First-principles data

| crystal | space group | case | method | remark | result |
|---|---|---|---|---|---|
| VNb₂N₃ | Immm | - | MACE-MPA-0 (machine-learned potential) | - | formation energy from the elements -0.93 eV/atom |
| ZnGeN2 | P3m1 | - | GGA-PBE | - | lowest optical-branch frequency at the BZ center (negative for an imaginary mode) 118.3 cm⁻¹ |
| NbMo | R-3m | - | MACE-MPA-0 (machine-learned potential) | - | volume 17.2 Å³/atom |
| Co₄MgGe | P6̄m2 | external pressure of 15 GPa | GGA-PBE | - | change in cell volume -8.140 % |
| GaAl₂AsSb₂ | P3m1 | under biaxial strain of -1% in the (112̄0) plane | GGA-PBEsol | doubtful: the gap is so narrow that the bands may be crossed or inverted | calculated band-gap energy 0.09 eV |
| CsLaCl4 | R-3m | at 1.5 GPa | WC | - | lowest optical-branch frequency at the BZ center (negative for an imaginary mode) 45.49 cm⁻¹ |
| TaMoS₄ | Pm | under biaxial strain of +1.2% in the (001) plane | LDA | - | near-Fermi-level density of states (DOS, window half-width ≈ 0.2 eV) 0.440 states/eV per atom |
| Cu₂PbO₂ | C2/c | under biaxial strain of -0.75% in the (010) plane | LDA | - | strain energy 0.462 meV atom⁻¹; mean in-plane stress (negative in compression) -0.706 GPa |